{"formula": "As2CaPd2", "sg": "#139", "xc": "PBEsol", "density of states within about 0.2 eV of the Fermi level [states/eV per atom]": 0.386}
{"formula": "Ti2TaNbRu4", "sg": "P4/mmm", "xc": "PBE", "remark": "doubtful", "density of states within about 0.2 eV of the Fermi level [states/eV per atom]": 0.873}
{"formula": "C3Mo2W", "sg": "#187", "case": "under uniaxial strain of +2% in the [1-100] direction", "xc": "optB88-vdW", "density of states within about 0.2 eV of the Fermi level [states/eV per atom]": 0.205}
{"formula": "Ag3AuIn4", "sg": "#156", "xc": "PBE", "density of states within about 0.2 eV of the Fermi level [states/eV per atom]": 0.316}
{"formula": "As2MgRh", "sg": "#160", "xc": "PBE", "density of states within about 0.2 eV of the Fermi level [states/eV per atom]": 0.578, "mean Fermi velocity [10⁵ m/s]": 4.566}
{"formula": "MoReS3Se", "sg": "P3m1", "case": "-3% biaxial strain in the (0001) plane", "xc": "optB88-vdW", "density of states within about 0.2 eV of the Fermi level [states/eV per atom]": 0.253}
{"formula": "HfN2W", "sg": "#187", "case": "uniaxial strain ∥ [1-100]: +3%, transverse dimensions constant", "xc": "PBEsol", "density of states within about 0.2 eV of the Fermi level [states/eV per atom]": 0.351, "energy relative to the unstrained cell [meV/atom]": 11.76, "uniaxial stress, positive in tension [GPa]": 11.64}
{"formula": "Pd3Au3Sn2", "sg": "Pmm2", "case": "at 12 GPa", "xc": "PBEsol", "density of states within about 0.2 eV of the Fermi level [states/eV per atom]": 0.367}